{"compound": "single O vacancy in the near-interface region of an amorphous SiO2/(010)-oriented β-Ga2O3 structure", "system": "5.8 Å deep in the a-SiO2 layer measured from interface 1, bonded to 2 Si", "method": "TASK", "remark": "one site in one model; a metastable level in HSE06; the same calculation in HSE06 missed its lab check", "(+1/0) defect level above EV of β-Ga2O3 [eV]": 1.18}